DFT results

thermal ALD of Mo on Mo(321) from MoO2I2, then B2H6 (doses: 10 Pa for 2 s then 100 Pa for 10 s, with 5 s purges) was studied in a mean-field microkinetic model on RPBE//rev-vdW-DF2 (worse than guessing on published processes) (remark: this model missed its lab check; every site acts as a step edge in the model; saturation is unsure, as dense layers rebuild the surface; no growth of Mo, with solid B favoured; that may be false, as this functional puts deposition too far uphill), where its net Mo growth per cycle (200 °C) equals 0.00 atoms/nm², its net Mo growth per cycle (300 °C) equals 0.00 atoms/nm² and its net Mo growth per cycle (400 °C) equals -0.0052 atoms/nm².